Calculated properties

Compound, Space group, Case, Theory, Remark, Result
beta-silicon nitride, #176, "Si_i defect, charge +1, spin 1/2, about S6 symmetry", HSE06, -, total nitrogen spin population 0.28 electrons; total silicon spin population 0.72 electrons
diamond cubic silicon, #227, "(Sn_Si–N_i) defect complex, charge 0, spin 1/2, about Cs symmetry", PBEsol on HSE06 geometries, sensitive to the k-mesh, total nitrogen spin population 0.01 electrons; total silicon spin population 0.96 electrons; total tin spin population 0.03 electrons
disilicon dinitride oxide, #36, "V_Si defect, charge -1, spin 1/2, about C1 symmetry", r²SCAN on HSE06 geometries, this charge is never the stable one, total nitrogen spin population 0.89 electrons; total oxygen spin population 0.11 electrons; total silicon spin population 0.01 electrons